## Ba4SrCaO6 [C2/m, no. 12]
HSE06 results
remark: doubtful: it includes the strain energy of another functional's geometry
mixing energy relative to Ba2SrO3 and Ba2CaO3 in the Immm structure: 2.503 meV atom⁻¹